Crystal; Space group; System; Method; Result; measured
ordered Zr₀.₅Ti₀.₅Co₃Al₂; I4/mmm; -; DFT-PBEsol; "mean density of states in a window of roughly ±0.4 eV centred on EF 0.649 states/eV per atom; spin polarization near the Fermi level 6.70 %; VRH shear modulus G 77.60 GPa; E_Hill 204.0 GPa; ω_max(Γ) of the simulation cell 398.0 1/cm; maximum local spin moment 0.432 Bohr magnetons"; -
ordered Ba₀.₅Sr₁.₅Zn₀.₅Cd₀.₅; Amm2; -; DFT-PBEsol; "mean density of states in a window of roughly ±0.4 eV centred on EF 0.889 states/eV per atom; VRH shear modulus G 12.77 GPa; E_Hill 31.21 GPa; ω_max(Γ) of the simulation cell 115.8 1/cm; energy of mixing ΔE_mix (reference states: Ba₄ZnCd and Sr₄ZnCd, both in space group Cmmm) 2.971 meV per atom; νH 0.222"; -
TaN; Pm-3m; -; AM05; mean density of states in a window of roughly ±0.4 eV centred on EF 0.656 states/eV per atom; -
SnTaSe₂; P-6m2; -; r²SCAN+SOC; mean density of states in a window of roughly ±0.4 eV centred on EF 0.401 states/eV per atom; -
Pb₃Si₄Ge; Pm; -; r²SCAN+rVV10; mean density of states in a window of roughly ±0.4 eV centred on EF 0.209 states/eV per atom; -
ordered BaZn₀.₂₅Cd₀.₇₅Sn; Imm2; -; DFT-PBEsol; "mean density of states in a window of roughly ±0.4 eV centred on EF 0.368 states/eV per atom; VRH shear modulus G 24.34 GPa; E_Hill 59.52 GPa; ω_max(Γ) of the simulation cell 164.3 1/cm; νH 0.223; longitudinal sound speed in the polycrystalline material 3.337 km s⁻¹"; -
Ga₇MgSr₂; C222; -; DFT-PBEsol; "mean density of states in a window of roughly ±0.4 eV centred on EF 0.290 states/eV per atom; VRH shear modulus G 32.13 GPa; E_Hill 80.25 GPa; ω_max(Γ) of the simulation cell 266.1 1/cm; νH 0.249; longitudinal sound speed in the polycrystalline material 4.205 km s⁻¹"; -
ordered Ga₀.₆Al₀.₄Bi; C2; -; DFT-HSE06; mean density of states in a window of roughly ±0.4 eV centred on EF 0.039 states/eV per atom; -
MgSe₂; C2/m; -; DFT (LDA); mean density of states in a window of roughly ±0.4 eV centred on EF 0.150 states/eV per atom; -
MnB₂; P6₃/mmc; fixed WB₂ cell; r²SCAN+rVV10; "mean density of states in a window of roughly ±0.4 eV centred on EF 0.328 states/eV per atom; spin polarization near the Fermi level -23.22 %; maximum local spin moment 2.969 Bohr magnetons"; unstrained MnB2 (P6/mmm): ordered moment 2.6 μB (for Mn, 77 K)
Mo₂MgO₄; Fd-3m; -; r²SCAN+SOC; mean density of states in a window of roughly ±0.4 eV centred on EF 0.475 states/eV per atom; -
Ag₂RuSc₃; P4/mmm; -; DFT-r2SCAN; mean density of states in a window of roughly ±0.4 eV centred on EF 0.655 states/eV per atom; -